CsSiS3 (P-1), ε_[100] = +0.75%, uniaxial by DFT-r2SCAN → cell parameter a 6.260 angstrom, cell parameter along the b axis 7.021 angstrom, cell parameter along the c axis 7.771 angstrom, ρ_calc 3.002 g cm⁻³, mean nearest-neighbor separation 2.422 angstrom, distance from sulfur to the closest atom in its first coordination shell 2.144 angstrom
silver aluminium oxide (AgAlO2) (I-42d) by DFT-r2SCAN → cell parameter a 4.981 angstrom, cell parameter along the c axis 8.158 angstrom, ρ_calc 5.475 g cm⁻³, mean nearest-neighbor separation 1.920 angstrom, mean interatomic distance between silver and its 4 nearest neighbouring atoms 2.399 angstrom